Simulation summary

hydroxylated α-Al2O3(0001), with 15.3 bridging OH per nm², ordered monolayer of the aminosilane C10H17NSi (O-H* + R-SiMe2(NMe2) → O-SiMe2R* + HNMe2, R = phenyl) / BEEF-vdW on rev-vdW-DF2 geometries (remark: not checked against measurements; a small difference, which magnifies errors) / ΔE per added molecule (2.04 → 2.56 molecules/nm², ΔE < 0 favorable): 1.8 eV
Mo(110) (clean surface), inhibitor layer of hexanethiol (bound by HexSH → C6H13* + S* + ½ H2), 1.54 nm² cell / optB88-vdW//r²SCAN+rVV10 (remark: r2SCAN+rVV10 missed its lab check on layers' densities and losses; the first product reacted further; this form may be reached only by further steps) / reaction energy per additional molecule on increasing the coverage from 0 to 0.7 nm⁻²: -4.43 eV / reaction energy per additional molecule on increasing the coverage from 0.7 to 1.3 nm⁻²: -4.53 eV / reaction energy per additional molecule on increasing the coverage from 1.3 to 2 nm⁻²: -3.99 eV / reaction energy per additional molecule on increasing the coverage from 2 to 2.6 nm⁻²: -3.81 eV / reaction energy per additional molecule on increasing the coverage from 2.6 to 3.3 nm⁻²: -2.92 eV
Cu(110) (clean surface), inhibitor layer of butanethiol (bound by BuSH → C4H9S* + ½ H2), 1.08 nm² cell / rev-vdW-DF2//r²SCAN+rVV10 (remark: r2SCAN+rVV10 missed its lab check on layers' densities and losses) / reaction energy per additional molecule on increasing the coverage from 0 to 0.9 nm⁻²: -1.66 eV / reaction energy per additional molecule on increasing the coverage from 0.9 to 1.9 nm⁻²: -1.78 eV / reaction energy per additional molecule on increasing the coverage from 1.9 to 2.8 nm⁻²: -1.87 eV / reaction energy per additional molecule on increasing the coverage from 2.8 to 3.7 nm⁻²: -1.55 eV / reaction energy per additional molecule on increasing the coverage from 3.7 to 4.6 nm⁻²: -1.64 eV / reaction energy per additional molecule on increasing the coverage from 4.6 to 5.6 nm⁻²: -0.94 eV
a-SiO<sub>2</sub> with a surface OH coverage of 4.1 per nm², inhibitor layer of tris(dimethylamino)(methyl)silane (bound by SiMe(NMe2)3 + H* → SiC5H15N2* + C2H7N), 1.45 nm² cell / HSE06-D3(BJ)//r²SCAN+rVV10 (remark: r2SCAN+rVV10 missed its lab check on layers' densities and losses; one patch of a glass that a learned potential made; the slab has a lower form) / reaction energy per additional molecule on increasing the coverage from 0 to 0.7 nm⁻²: -1.50 eV / reaction energy per additional molecule on increasing the coverage from 0.7 to 1.4 nm⁻²: -1.28 eV / reaction energy per additional molecule on increasing the coverage from 1.4 to 2.1 nm⁻²: -0.71 eV
clean TiO<sub>2</sub> anatase (101), ordered monolayer of the carboxylic acid C11H5F17O2 (R-COOH → RCOO* + H*, R = 1H,1H,2H,2H-perfluorodecyl, H* on a surface anion) / r²SCAN+rVV10 on rev-vdW-DF2 geometries (remark: not checked against measurements; a small difference, which magnifies errors) / ΔE per added molecule (2.07 → 2.58 molecules/nm², ΔE < 0 favorable): -2.3 eV / ΔE per added molecule (2.58 → 3.45 molecules/nm², ΔE < 0 favorable): -1.9 eV
W(110) (clean surface), inhibitor layer of pyridine (bound by pyridine → C5H4N* + ½ H2), 1.48 nm² cell / r²SCAN+rVV10 (remark: this method missed its lab check on layers' densities and losses) / reaction energy per additional molecule on increasing the coverage from 4 to 4.7 nm⁻²: -0.59 eV / reaction energy per additional molecule on increasing the coverage from 4.7 to 5.4 nm⁻²: 0.14 eV
clean (001) surface of monoclinic HfO<sub>2</sub>, ordered monolayer of the carboxylic acid C12H24O2 (R-COOH → RCOO* + H*, R = undecyl, H* on a surface anion) / optB88-vdW on rev-vdW-DF2 geometries (remark: not checked against measurements; a small difference, which magnifies errors; at one density or more, includes a rearrangement of the surface) / ΔE per added molecule (2.53 → 3.79 molecules/nm², ΔE < 0 favorable): -3.6 eV
clean (100)-oriented TiN surface, inhibitor layer of acetylacetone (enol) (bound by Hacac → C5H7O2* + ½ H2), 1.78 nm² cell / r²SCAN+rVV10 (remark: this method missed its lab check on layers' densities and losses; its electronic state is in doubt) / reaction energy per additional molecule on increasing the coverage from 0 to 0.6 nm⁻²: -2.22 eV / reaction energy per additional molecule on increasing the coverage from 0.6 to 1.1 nm⁻²: -2.36 eV / reaction energy per additional molecule on increasing the coverage from 1.1 to 1.7 nm⁻²: -2.40 eV / reaction energy per additional molecule on increasing the coverage from 1.7 to 2.2 nm⁻²: -2.42 eV / reaction energy per additional molecule on increasing the coverage from 2.2 to 2.8 nm⁻²: -2.40 eV / reaction energy per additional molecule on increasing the coverage from 2.8 to 3.4 nm⁻²: -1.95 eV
model native oxide of W: a-WO<sub>3</sub>, 4.1 OH nm⁻², inhibitor layer of ethanol (bound by EtOH + OH* → C2H5O* + H2O), 1.46 nm² cell / ωB97M-V//r²SCAN+rVV10 (remark: r2SCAN+rVV10 missed its lab check on layers' densities and losses; another form might fill its gaps; one patch of a glass that a learned potential made; this layer may not form) / reaction energy per additional molecule on increasing the coverage from 2.7 to 3.4 nm⁻²: -0.05 eV / reaction energy per additional molecule on increasing the coverage from 3.4 to 4.1 nm⁻²: 0.17 eV
bare Ru(0001), inhibitor layer of ethanethiol (bound by EtSH → C2H5S* + ½ H2), 1.57 nm² cell / rev-vdW-DF2//r²SCAN+rVV10 (remark: r2SCAN+rVV10 missed its lab check on layers' densities and losses) / reaction energy per additional molecule on increasing the coverage from 0 to 0.6 nm⁻²: -2.50 eV / reaction energy per additional molecule on increasing the coverage from 0.6 to 1.3 nm⁻²: -2.38 eV / reaction energy per additional molecule on increasing the coverage from 1.3 to 1.9 nm⁻²: -2.31 eV / reaction energy per additional molecule on increasing the coverage from 1.9 to 2.5 nm⁻²: -2.23 eV / reaction energy per additional molecule on increasing the coverage from 2.5 to 3.8 nm⁻²: -2.16 eV / reaction energy per additional molecule on increasing the coverage from 3.8 to 4.4 nm⁻²: -2.10 eV
amorphous Si3N4 with 4.3 NH2 and 4.3 NH per nm², inhibitor layer of phenol (bound by phenol → C6H5O* + H*, opening a bond of the surface), 1.16 nm² cell / rev-vdW-DF2//r²SCAN+rVV10 (remark: r2SCAN+rVV10 missed its lab check on layers' densities and losses; one patch of a glass that a learned potential made; sensitive to the site; the slab has a lower form) / reaction energy per additional molecule on increasing the coverage from 0 to 0.9 nm⁻²: -1.61 eV / reaction energy per additional molecule on increasing the coverage from 0.9 to 1.7 nm⁻²: -1.65 eV / reaction energy per additional molecule on increasing the coverage from 1.7 to 2.6 nm⁻²: -0.97 eV
Si(111) with every atop Si site capped by one H atom, ordered monolayer of the alkyne C12H5F17 (Si-H* + R-C≡CH → Si-CH=CHR*, R = 1H,1H,2H,2H-perfluorodecyl) / BEEF-vdW on rev-vdW-DF2 geometries (remark: not checked against measurements; a small difference, which magnifies errors) / ΔE per added molecule (2.23 → 2.61 molecules/nm², ΔE < 0 favorable): -3.2 eV / ΔE per added molecule (2.61 → 3.13 molecules/nm², ΔE < 0 favorable): -3.4 eV